[r²SCAN] orthorhombic Na2GaTeO4F3 (No. 74): net moment = 0.00 μB per atom
[r2SCAN+rVV10] RhBi4 (Fddd): net moment = 0.00 μB per atom
[r²SCAN] orthorhombic LaAg2AlS4 (No. 23): net moment = 0.00 μB per atom
[r2SCAN+rVV10] orthorhombic Y8Bi7Te9 (No. 35): net moment = 0.00 μB per atom
[r2SCAN+rVV10] B1 TmSb (remark: 4f moments left out): net moment = 0.00 μB per atom
[r²SCAN] tetragonal Zn5Re2N8 (No. 111): net moment = 0.00 μB per atom
[HSE] monoclinic Zn3Al4O9 (No. 15): net moment = 0.00 μB per atom
[vdW-DF-cx] BaSrAs (R3m): net moment = 0.30 μB per atom